When the (100) surface plane of orthorhombic gadolinium nickelate (thickness t = 5.5 Å) is calculated with HISS, the theoretical E_gap is 2.2 eV.